DFT results

amorphous SiO$_2$ film surface with an areal OH density of 4.1/nm², reaction O-[C3H9Si]* + Ru(EtCp)2 → O-Ru(EtCp)* + [C3H9Si]EtCp (Ru(EtCp)2 = bis(ethylcyclopentadienyl)ruthenium) at a full inhibitor layer of (dimethylamino)trimethylsilane (bound by SiMe3(NMe2) + H* → SiC3H9* + C2H7N; 2.8 per nm²), surface cell area 1.45 nm² / r²SCAN+rVV10 (remark: not checked against measurements; from a constrained structure, not a true saddle; one patch of a glass that a learned potential made; the slab has a lower form) / E$_{TS}$ − E(separated reactants): 4.18 eV / energy barrier with respect to the adsorbed state: 4.83 eV